Computed values

At the BEEF-vdW (Quantum ESPRESSO, free layers: 2, k points: 12, layers: 4) level, O2 on Pd(111) with 3/8 ML of preadsorbed O away from the pair shows a O2 dissociation barrier of 0.75 eV, a O2 dissociative adsorption energy of -0.07 eV and a work function before O2 arrives of 6.31 eV.
According to r2SCAN (VASP, on a learned potential's structure, cutoff ev: 450, mesh ang: 45), a Σ17(530) copper grain boundary with sulfur replacing the host atom at the compact site has a segregation energy per defect of -1.14 eV and a boundary energy of 0.45 J/m².
According to r2SCAN (our DFT code, on a learned potential's structure, cutoff ev: 500, lead ang: 28, mesh ang: 28, transmission mesh ang: 130), the Ir Σ3(111) grain boundary with Si substituted at the loose site (2× supercell) has a specific resistance of 0.8 fΩ m².
According to r2SCAN (our DFT code, on a learned potential's structure, mesh ang: 45), a Σ7(123) grain boundary in W with H at interstitial site 2 has a segregation energy per defect of -1.00 eV and a boundary energy of 1.72 J/m².
According to r2SCAN (VASP, relaxed, arrangements: 3, force limit: 0.02), the O-Si⁴⁺-O pathway for silicon migration around site 13 in glassy SiO2 with a single O vacancy (θ(Si-O-Si) = 120° and 151°) has an energy change in the hop of -0.08 eV.
At the HSE06 (our DFT code, free layers: 2, k points: 12, layers: 4) level, atomic oxygen on the Pt–Pt–Zn(0001) surface strained by +4% shows a O adsorption energy at 1/4 ML of -0.72 eV and a change in work function at 1/4 ML of 0.06 eV.
At the HSE06 level, antimony diffusion via Si⁰–Si²⁺–O in thick SiO2/Si(001) interface model C (entry 30: d(Si–Si) = 2.33 Å, ∠Si–O–Si = 141°) shows a formation energy relative to the atom in crystalline Si of 3.44 eV, an energy change in the hop of -0.07 eV and a migration barrier of 1.48 eV.
At the HSE06 level, gallium diffusion via Si³⁺-O-Si⁴⁺ across site 17 (Si-O-Si bond angle of 145°) in model B of the SiO2/Si(001) interface shows a formation energy relative to the atom in crystalline Si of 2.22 eV.
At the HSE06 + SOC level, In_Si at the a-Ti0.50Si0.50/Si contact (plane 5, site 3, 4 Si neighbours, sample 8) shows a segregation energy from the bulk of -0.35 eV and a shift of the electron barrier of 0.785 eV.
At the r2SCAN (VASP, on a learned potential's structure, mesh: 2) level, H migration along the Si⁰-Si¹⁺-O path at a thick Si(001)/SiO2 interface in the +1 charge state (model H, entry 29, Si-Si bond length 2.36 Å, Si-O-Si bond angle 145°) shows a formation energy relative to the atom in crystalline Si and a host with the same charge of -1.18 eV.
According to HSE06 (VASP, on relaxed structures, arrangements: 3, test path: True), the O hop across the O-Si⁴⁺-O unit at site 123 (Si-O-Si bridges of 155° and 147°) in model A of amorphous SiO2 has a migration barrier of 1.91 eV.
At the the mean of r2SCAN and BEEF-vdW level, an O adlayer on a monolayer Re film on the Ru(0001) substrate shows a O adsorption energy at 1/4 ML of -3.36 eV and an energy of swapping the top two layers under oxygen of 0.085 eV/atom.